crystal & symmetry & functional & result \\
\hline
Li2NpN2 & No. 164 & r2SCAN meta-GGA & N quadrupolar coupling magnitude 0.117 MHz; highest-frequency N NQR line 0.088 MHz \\
BaPt3GeSb & No. 63 & r2SCAN meta-GGA & Ge quadrupolar coupling magnitude 40.9 MHz; highest-frequency Ge NQR line 6.54 MHz; electric field gradient Vzz at Sb 19.1 ×10²¹ V/m²; EFG asymmetry (Sb) 0.45; Sb quadrupolar coupling magnitude 251 MHz; highest-frequency Sb NQR line 72.7 MHz \\
CsMgVBr6 & C2 & r2SCAN+U+rVV10 & Mg quadrupolar coupling magnitude 0.664 MHz; highest-frequency Mg NQR line 0.189 MHz; electric field gradient Vzz at V 6.73 ×10²¹ V/m²; EFG asymmetry (V) 0.68; V quadrupolar coupling magnitude 8.46 MHz; highest-frequency V NQR line 1.72 MHz \\
Ba4LaTiNb3O15 & No. 156 & r2SCAN meta-GGA & Ti quadrupolar coupling magnitude 11.0 MHz; highest-frequency Ti NQR line 2.35 MHz \\
Sr2Pd2Zn & No. 71 & r2SCAN meta-GGA & Pd quadrupolar coupling magnitude 172 MHz; highest-frequency Pd NQR line 46.1 MHz; electric field gradient Vzz at Zn 7.16 ×10²¹ V/m²; EFG asymmetry (Zn) 0.79; Zn quadrupolar coupling magnitude 21.1 MHz; highest-frequency Zn NQR line 5.79 MHz \\
NaTcCl5 & No. 15 & r2SCAN+rVV10 & Tc quadrupolar coupling magnitude 36.8 MHz; highest-frequency Tc NQR line 6.07 MHz \\
LiBaPmSe3 & No. 11 & r2SCAN+rVV10 & Ba quadrupolar coupling magnitude 16.4 MHz; highest-frequency Ba NQR line 8.64 MHz \\
Mg2CrTiN4 & P2/m & r2SCAN meta-GGA & Ti quadrupolar coupling magnitude 8.84 MHz; highest-frequency Ti NQR line 1.83 MHz \\
Ni2CuB2 & No. 127 & r2SCAN meta-GGA & Cu quadrupolar coupling magnitude 4.68 MHz; highest-frequency Cu NQR line 2.34 MHz; electric field gradient Vzz at B -0.34 ×10²¹ V/m²; EFG asymmetry (B) 0.83; B quadrupolar coupling magnitude 0.331 MHz; highest-frequency B NQR line 0.184 MHz \\
Hf2ZrPd3 & No. 123 & r2SCAN meta-GGA & Zr quadrupolar coupling magnitude 6.94 MHz; highest-frequency Zr NQR line 2.08 MHz \\
KCuRhF6 & Imma & r2SCAN+U & Cu quadrupolar coupling magnitude 147 MHz; highest-frequency Cu NQR line 73.4 MHz; electric field gradient Vzz at Rh 4.80 ×10²¹ V/m²; EFG asymmetry (Rh) 0.34 \\
LiAlP2S6 & C2/c & r2SCAN+rVV10 & Al quadrupolar coupling magnitude 0.575 MHz; highest-frequency Al NQR line 0.164 MHz; electric field gradient Vzz at P -0.58 ×10²¹ V/m²; EFG asymmetry (P) 0.35 \\
Ba2IrN & I-42d & r2SCAN+rVV10 & N quadrupolar coupling magnitude 2.01 MHz; highest-frequency N NQR line 1.51 MHz \\
CsTiSeS2 & P-1 & r2SCAN+rVV10 & Ti quadrupolar coupling magnitude 13.6 MHz; highest-frequency Ti NQR line 2.69 MHz; electric field gradient Vzz at Se 48.8 ×10²¹ V/m²; EFG asymmetry (Se) 0.16 \\
SrCaZnSbAs & Cmc21 & r2SCAN+rVV10 & As quadrupolar coupling magnitude 86.7 MHz; highest-frequency As NQR line 45.8 MHz \\
LaRuZn2 & No. 62 & r2SCAN meta-GGA & Ru quadrupolar coupling magnitude 191 MHz; highest-frequency Ru NQR line 56.4 MHz; electric field gradient Vzz at Zn 8.40 ×10²¹ V/m²; EFG asymmetry (Zn) 0.52; Zn quadrupolar coupling magnitude 24.8 MHz; highest-frequency Zn NQR line 7.10 MHz \\
ZnCoF5 & No. 14 & r2SCAN+U & Co quadrupolar coupling magnitude 188 MHz; highest-frequency Co NQR line 40.1 MHz \\
La2LuSi2 & No. 127 & r2SCAN meta-GGA & Lu quadrupolar coupling magnitude 1278 MHz; highest-frequency Lu NQR line 274 MHz; electric field gradient Vzz at Si 2.56 ×10²¹ V/m²; EFG asymmetry (Si) 0.35 \\
Ca2La2Pd3 & R-3m & r2SCAN meta-GGA & La quadrupolar coupling magnitude 38.5 MHz; highest-frequency La NQR line 8.25 MHz \\
Mg2Mn3ScS8 & No. 12 & r2SCAN meta-GGA & Sc quadrupolar coupling magnitude 7.13 MHz; highest-frequency Sc NQR line 1.53 MHz \\
TaMo6 & No. 148 & r2SCAN meta-GGA & Mo quadrupolar coupling magnitude 0.554 MHz; highest-frequency Mo NQR line 0.165 MHz \\
Ti3TaZn & C2/m & r2SCAN meta-GGA & Zn quadrupolar coupling magnitude 5.75 MHz; highest-frequency Zn NQR line 1.58 MHz \\
Y3MgCuAu2In2 & No. 38 & r2SCAN meta-GGA & Cu quadrupolar coupling magnitude 10.5 MHz; highest-frequency Cu NQR line 5.46 MHz; electric field gradient Vzz at In -6.37 ×10²¹ V/m²; EFG asymmetry (In) 0.02; In quadrupolar coupling magnitude 119 MHz; highest-frequency In NQR line 19.8 MHz \\
CaCuAl & No. 62 & r2SCAN meta-GGA & Cu quadrupolar coupling magnitude 25.5 MHz; highest-frequency Cu NQR line 12.8 MHz; electric field gradient Vzz at Al -1.18 ×10²¹ V/m²; EFG asymmetry (Al) 0.07; Al quadrupolar coupling magnitude 4.18 MHz; highest-frequency Al NQR line 1.25 MHz \\